Simulation summary

At the hybrid DFT (HSE06) level, an Al substitutional on C in 4H-silicon carbide (space group P6_3mc) (at the k site of the C sublattice, magnetization 1 μB (charge state +2) and 2 μB (charge state +1), metastable geometry in charge state +1) (remark: the same atoms are lower as another defect; the spin is unsure) shows a generalized coordinate change ΔQ, charge states +2/+1 of 4.07 amu^½ Å and a maximum displacement of any atom between the q = +2 and q = +1 geometries of 0.54 Å.
At the hybrid DFT (HSE06) level, a complex of Ga on the Zn site and interstitial O in IGZO (InGaZnO4) (space group P2/m) (no cation disorder, net spin moment per supercell 1 μB in charge state 0 and 0 μB in charge state -1) (remark: one charge is never the lowest (negative U)) shows a generalized coordinate change ΔQ, charge states 0/-1 of 4.26 amu^½ Å and a maximum displacement of any atom between the q = 0 and q = -1 geometries of 0.34 Å.